compound & symmetry & system & theory & remark & result \\
\hline
ordered Hf0.25Ti0.75TaCr & P2/m, #10 & - & DFT-HSE06 & - & density of states within about 0.4 eV of the Fermi level 0.624 states/eV per atom; energy of mixing from TiTaCr and HfTaCr in the Imma structure 8.320 meV/atom \\
ordered Ba0.25Ca0.75Al2 & Cm, #8 & Zn_Al (site 2 of 4), 1 out of 24 & r²SCAN+SOC & doubtful: it includes the strain energy of another functional's geometry & substitution energy 0.18 eV \\
tetragonal SrTiO3 & I4/mcm & Ir substituting for Sr, 1 in 8 & DFT-PBEsol & - & net spin moment of the cell 3 μB; largest spin moment on one atom 1.925 μB \\
FeCoNi3 & I4mm & (110) surface, 5.2 Å film & DFT-PBEsol & - & density of states within about 0.2 eV of the Fermi level 1.468 states/eV per atom; spin polarisation near the Fermi level -69.27 %; largest spin moment on one atom 2.959 μB \\
Zr3Te2Se & Cmcm, #63 & - & PET-OMat-S (machine-learned potential) & - & bulk modulus 95 GPa \\
InGa4Al3N8 & Cm & Mg substituting for Al (site 3 of 3), 1 in 9 & DD-r²SCANH & doubtful & net spin moment of the cell 0.250 μB; largest spin moment on one atom 0.097 μB \\
Ni2Mo & P6/mmm, #191 & - & EAM (force field) & - & bulk modulus 130 GPa \\
Bi2MnMgS4Br2 & C2/m, #12 & (010) slab, 7.8 Å thin film & HISS & not the ground state & net magnetic moment 0.50 μB/atom \\
GaHf2N & P6_3/mmc, #194 & - & PET-MAD-S 1.6 (machine-learned potential) & - & volume 15.5 Å³/atom \\
GaCrSe3 & Cc, #9 & Pb_Cr, 1 out of 6 & PBEsol+DMFT & - & largest lasting moment of a d shell in the paramagnet 3.280 μB; largest instantaneous moment of a d shell 3.477 μB \\
Al2In2BP5 & Cm, #8 & - & DFT-HSE06 & - & lattice constant a 12.62 Å; lattice constant b 3.814 Å; lattice constant c 9.508 Å; density 3.694 g/cm³; mean distance to the nearest neighbour 2.251 Å; β of the conventional cell 118.0 ° \\
MgCu2SiS4 & I-42m & - & MS1 & doubtful: it includes the strain energy of another functional's geometry & formation energy -0.72 eV/atom \\
Al2CuRh & Fm-3m, #225 & V_Al^0, 32-atom host supercell & DFT-HSE06 & - & density of states within about 0.4 eV of the Fermi level 0.288 states/eV per atom \\
ZnCuPd3 & Cmcm, #63 & (001) slab, 8.1 Å thin film & DFT-r2SCAN & - & calculated band gap 0.00 eV \\
VOs & Pm-3m & - & OFR2 & doubtful: a missing or small moment may come from starting with too little spin, or none & density of states within about 0.4 eV of the Fermi level 1.251 states/eV per atom \\
Sn3Au2 & R-3c, #167 & (10-11) slab, 11.7 Å thin film & r²SCAN+D3(BJ) & - & density of states within about 0.2 eV of the Fermi level 0.443 states/eV per atom \\